First-principles data

EAM (force field) predicts that tetragonal Ni3CoTa8 in P422, no. 89 has a bulk modulus B_0 of 164 GPa.
PBE+rVV10L gives orthorhombic TiHf2CN2 (010) in Imm2, no. 44 (4.5-Å-thick slab) (remark: doubtful: it includes the strain energy of another functional's geometry) a γ_surf of 1.9 J m-2.
LDA predicts that trigonal AlInP2 (11-20) in P3m1, no. 156 (10.0-Å-thick slab) has a conduction band minimum below the vacuum level of 4.2 eV.
PBE+D3(BJ) gives a nanosheet of monoclinic SnZrS4 in P2/m, no. 10 (3L) a calculated direct gap E_g,dir of 0.909 eV.
PBE predicts that rhombohedral AuCoSi4 (11-20) in R-3m, no. 166 (7.8-Å-thick slab) has a γ_surf of 1.0 J m-2.
PBEsol gives trigonal ZnHgMgS3 (11-20) in P3m1, no. 156 (7.9-Å-thick slab) an ionization potential (IP) of 6.1 eV.
r²SCAN gives orthorhombic GaInPAs in I2_12_12_1, no. 24 a transverse sound velocity v_t of the polycrystalline aggregate of 2.843 km/s and a Debye temperature from elastic constants of 325.7 K.
PW91 predicts that orthorhombic CrTiH in Amm2, no. 38 (remark: doubtful: it includes the strain energy of another functional's geometry) has an E_f of -0.1 eV per atom.
LDA predicts that a (110)-oriented slab of HgTe (approximately 7 Å thick, with S on the outermost Te sites) has an ionization potential (IP) of 5.8 eV.
HSE06 predicts that a (010) film of SiO2 (about 9 Å thick, with S for the outermost O) has a conduction band minimum below the vacuum level of 4.5 eV.
revPBE+D3(BJ) predicts that orthorhombic Bi3Ba2 (010) in Immm, no. 71 (7.8-Å-thick slab) (remark: doubtful: it includes the strain energy of another functional's geometry) has a γ_surf of 0.8 J m-2.
r2SCANh predicts that orthorhombic Ge3SiO8 in Cmmm, no. 65 has a calculated largest eigenvalue gap in the neighborhood of the Fermi level of 3.876 eV and a calculated occupied-unoccupied gap of 3.876 eV.
PBEsol gives neutral C_i in zinc-blende HfC in F-43m, no. 216 (32 atoms/cell) (remark: doubtful) a total spin magnetic moment of the cell of 0.179 μ_B and a largest atomic spin magnetic moment of 0.010 μ_B.
r²SCAN gives PdNiSi2 in P21/m (remark: doubtful: it includes the strain energy of another functional's geometry) an E_f of -0.5 eV per atom.
PET-MAD-S 1.6 (machine-learned potential) gives neutral V_Li in trigonal Ti3LiS6 in P-3m1, no. 164 (relative to the pure elements, supercell of 40 atoms) (remark: doubtful: it includes the strain energy of another functional's geometry) a ΔE_f of 1.8 eV.
optB88-vdW gives TiMoAl4 in C2/m a N(E) within ~0.4 eV of E_F of 0.465 states/eV per atom.
WC predicts that tetragonal RhZr2 (101) in I4/mcm, no. 140 (6.3-Å-thick slab) has a workfunction of 3.3 eV.
PBE gives monoclinic LuLaS3 (100) in P2_1/m, no. 11 (20.6-Å-thick slab) a mean nearest-neighbor separation of 2.708 Å, a slab thickness d between the centres of the outermost atoms of 20.20 Å and a minimum nearest-neighbour distance of 2.525 Å.
HSE06@PBE predicts that zinc-blende SiGe in F-43m has a calculated direct gap E_g,dir of 2.363 eV.
As measured, bulk HfO2 (amorphous) has a band gap of 5.7 eV (electron energy loss spectroscopy). HSE06@PBE gives rutile HfO2 (100) (12.0-Å-thick slab) a calculated electronic band gap of 5.9 eV.
PBEsol predicts that S_Se in ullmannite-type PdSbSe (site fraction 1/8) has a length of lattice vector a of 6.295 Å, an average of the 4 shortest interatomic distances from the doping site of 2.546 Å and an atomic volume change ΔΩ/Ω_0 of -0.797 %.
PET-OMat-S+D3(BJ) (machine-learned potential) gives a nanosheet of monoclinic GaIn3Se4 in P2_1/m, no. 11 (1-layer) an E_f of -0.4 eV per atom.
LDA predicts that tetragonal Na3Cl2Br in I4/mmm, no. 139 has a calculated electronic band gap of 4.4 eV.
PET-MAD-S 1.6+D3(BJ) (machine-learned potential) predicts that a sheet of HfZrSeS3 has a mixing enthalpy ΔH_mix with respect to HfZrS4 and HfZrSe4 in the same 2D structure of 2.536 meV per atom.